With r²SCAN, we obtain for NaLiBeF4 in Pnma a rms displacement at 298 K (Na, a) of 0.110 Å, a rms displacement at 298 K (Na, b) of 0.109 Å, a rms displacement at 298 K (Na, c) of 0.123 Å, a rms displacement at 298 K (Li, a) of 0.141 Å, a rms displacement at 298 K (Li, b) of 0.143 Å and a rms displacement at 298 K (Li, c) of 0.146 Å.

With r²SCAN, we obtain for CaGe2O5 in Pbam a rms displacement at 298 K (O, a) of 0.077 Å, a rms displacement at 298 K (O, b) of 0.069 Å and a rms displacement at 298 K (O, c) of 0.064 Å.